DFT results

| compound | symmetry | system | theory | greatest distance moved by any host atom [angstrom] |
|---|---|---|---|---|
| 9R-zinc(II) sulfide | R3m | neutral O interstitial defect (Oᵢ), 24-atom cell | DFT-PBE | 0.445 |
| 4H-germanium | P6₃/mmc | neutral H interstitial defect (Hᵢ), 32-atom cell | DFT-PBE | 0.446 |
| C₂PbSi | P-4m2 | neutral Pb self-interstitial (Pbᵢ), 32-atom cell | DFT-PBE | 2.368 |
| Se₈TaW₃ | Pmm2 | neutral W self-interstitial (Wᵢ), 24-atom cell | PBE+D3(BJ) | 1.022 |
| Al₂Ga₃InN₆ | Cm | neutral N self-interstitial (Nᵢ), 24-atom cell | DFT-PBE | 0.643 |
| aluminium selenide | R3 | neutral Se self-interstitial (Seᵢ), 30-atom cell | DFT-r2SCAN | 1.742 |
| GeHfO₈TiZr | C2 | neutral Cu interstitial defect (Cuᵢ), 24-atom cell | DFT-r2SCAN | 0.371 |
| willemite-II trisilicon tetranitride | - | neutral N self-interstitial (Nᵢ), 28-atom cell | DFT-PBE | 0.713 |
| PdPt₃Si₂ | C222 | neutral vacant Pt site (VPt) (site 3 of 3), 24-atom cell | DFT-PBE | 0.081 |
| Ge2Si | P3m1 | neutral Si interstitial, 36-atom cell | DFT-PBE | 2.259 |
| AsIn₂N | R3m | neutral As self-interstitial (Asᵢ), 28-atom cell | DFT-PBE | 1.173 |
| ordered MoSi₀.₅Ge₁.₅ | Pmc2₁ | neutral Ge self-interstitial (Geᵢ), 24-atom cell | DFT-PBEsol | 2.048 |
| M'-YTaO4 | P2/c | neutral O vacancy (3-fold site), 24-atom cell | DFT-PBE | 0.211 |
| Mo₄S₅SeTe₂ | P3m1 | neutral Te self-interstitial (Teᵢ), 36-atom cell | rev-vdW-DF2 | 1.479 |
| rock-salt PbTe | Fm-3m | neutral Pb interstitial, 32-atom cell | DFT-PBEsol | 0.342 |
| AsLiMn | P4/nmm | neutral C interstitial defect (Cᵢ), 24-atom cell | DFT-PBEsol | 0.310 |